Formula, Space group, Functional, Result
TiTaMoB6, P-6m2, r2SCAN, volume per atom 8.8 Å³ per atom
ZrCu5Al7H, Cm, r2SCAN, formation enthalpy -0.28 eV per atom
LaY (110), P4/nmm, PBE, work function Φ 2.80 eV
Pt2I3Cl, P2_1/c, r²SCAN+rVV10, density 7.44 g/cm3; cohesive energy per atom 3.24 eV per atom